{"formula": "HCl adsorbed on silicon-terminated PtSi(011) (lattice axes b < a < c) with a precoverage of 6.3 Cl per nm²", "case": "A = 1.58 nm²", "xc": "optB88-vdW//rev-vdW-DF2", "remark": "the same calculation in rev-vdW-DF2 missed its lab check on clean surfaces", "chemisorption or physisorption energy (negative if bound) [eV]": -0.21, "adsorption energy relative to that on the clean surface (positive = destabilized) [eV]": 0.07}
{"formula": "MeOH adsorbed on fluorinated monoclinic ZrO2(001), with 7.5 bridging F per nm²", "case": "adsorbed as the whole molecule, 0.93 per square nanometre", "xc": "ωB97M-V//r²SCAN+rVV10", "remark": "not checked against measurements", "E_slab+ads − E_slab − E_ads,free [eV]": -1.45}
{"formula": "enol tautomer of acetylacetone adsorbed on bare Ag(111)", "case": "adsorbed as the whole molecule, 0.87 per square nanometre", "xc": "rev-vdW-DF2", "remark": "the same calculation in r2SCAN+rVV10 missed its lab check", "E_slab+ads − E_slab − E_ads,free [eV]": -0.56}
{"formula": "Ta(NMe2)5 adsorbed on fluorinated bixbyite Y2O3(111), with 3.1 bridging F per nm²", "case": "adsorbed as the whole molecule, 0.52 per square nanometre", "xc": "ωB97M-V//r²SCAN+rVV10", "remark": "not checked against measurements", "E_slab+ads − E_slab − E_ads,free [eV]": -1.51}
{"formula": "SiH(NMe2)3 adsorbed on GaN(0001), with OH on three in four of the top Ga atoms and H2O on the rest", "case": "adsorbed as the whole molecule, 0.95 per square nanometre", "xc": "rev-vdW-DF2//r²SCAN+rVV10", "remark": "not checked against measurements; the slab has an unscreened polarization field; the surface is metastable, as it has a lower form", "E_slab+ads − E_slab − E_ads,free [eV]": -0.57}
{"formula": "CH3CHCH2 on Ni-terminated δ-Ni2Si(100) (b < a < c setting) with 13.4 Si nm⁻² preadsorbed", "case": "A = 1.05 nm²", "xc": "rev-vdW-DF2", "remark": "this method missed its lab check on clean surfaces; the surface itself rearranges", "chemisorption or physisorption energy (negative if bound) [eV]": -1.77, "adsorption energy relative to that on the clean surface (positive = destabilized) [eV]": -0.39}
{"formula": "NH3 adsorbed on Mo(321) precovered with 3.0 (CH3)3CN per nm²", "case": "1.67 nm² cell", "xc": "rev-vdW-DF2", "remark": "this method missed its lab check on clean surfaces; the layer rearranges into a lower form than its reference; the search may have missed a lower arrangement of the layer", "chemisorption or physisorption energy (negative if bound) [eV]": -1.00}
{"formula": "Hf(NEtMe)4 adsorbed on Ge(100)-(2×1), with one OH and one H on each dimer, and every OH on the same side of the row", "case": "adsorbed as the whole molecule, 0.39 per square nanometre", "xc": "RPBE-D3//r²SCAN+rVV10", "remark": "not checked against measurements; at best metastable, as a reacted form is lower in r2SCAN+rVV10", "E_slab+ads − E_slab − E_ads,free [eV]": -1.05}
{"formula": "SiMe4 adsorbed on bare β-Si3N4(0001)", "case": "adsorbed as the whole molecule, 0.67 per square nanometre", "xc": "ωB97M-V//r²SCAN+rVV10", "remark": "not checked against measurements; the surface is metastable, as it has a lower form; at best metastable, as a reacted form is lower in r2SCAN+rVV10", "E_slab+ads − E_slab − E_ads,free [eV]": -1.20}
{"formula": "AlI3 adsorbed on Al/Cu-terminated θ-CuAl2(101)", "xc": "r²SCAN+rVV10//rev-vdW-DF2", "remark": "the same calculation in rev-vdW-DF2 missed its lab check", "chemisorption or physisorption energy (negative if bound) [eV]": -2.15, "formation energy w.r.t. Al(s) + HI(g) + H2(g) [eV]": -4.99}
{"formula": "N2H4/Ru(0001) precovered with dmpd at a density of 1.3 nm⁻²", "case": "1.59 nm² cell, dmpd: 2,4-dimethylpentadienyl", "xc": "RPBE//rev-vdW-DF2", "remark": "the same calculation in rev-vdW-DF2 missed its lab check on clean surfaces", "chemisorption or physisorption energy (negative if bound) [eV]": -0.44}
{"formula": "MeOH adsorbed on fluorinated rutile GeO2(110), with 5.6 terminal F and 5.6 bridging F per nm²", "case": "adsorbed as the whole molecule, 0.93 per square nanometre", "xc": "RPBE-D3//r²SCAN+rVV10", "remark": "not checked against measurements; the gap nearly closes, so it's sensitive to the cell and method; depends on the slab's thickness", "E_slab+ads − E_slab − E_ads,free [eV]": -0.35}
{"formula": "SiH3Cl adsorbed on Co/Si-terminated CoSi(100) precovered with 13.7 Si per nm²", "case": "1.17 nm² cell", "xc": "RPBE//rev-vdW-DF2", "remark": "the same calculation in rev-vdW-DF2 missed its lab check on clean surfaces", "chemisorption or physisorption energy (negative if bound) [eV]": 0.18}
{"formula": "I(ads) as an atomic adsorbate on Al-terminated NiAl(100)", "xc": "RPBE//rev-vdW-DF2", "remark": "the same calculation in rev-vdW-DF2 missed its lab check", "chemisorption or physisorption energy (negative if bound) [eV]": -2.86, "E_f (vs. HI(g), H2(g)) [eV]": -1.82}
{"formula": "IrCl3 on the (111) surface of iridium precovered with 7.8 CH3 species per nm²", "case": "A = 1.03 nm²", "xc": "RPBE//rev-vdW-DF2", "remark": "the same calculation in rev-vdW-DF2 missed its lab check on clean surfaces", "chemisorption or physisorption energy (negative if bound) [eV]": 0.53}
{"formula": "adsorption of MoO2Cl2 on fluorinated wurtzite ZnO(0001) carrying 5.6 bridging F per square nanometre", "case": "adsorbed as the whole molecule, 0.92 per square nanometre", "xc": "RPBE-D3//r²SCAN+rVV10", "remark": "not checked against measurements; the slab has an unscreened polarization field; a bond of the surface opens", "E_slab+ads − E_slab − E_ads,free [eV]": -1.77}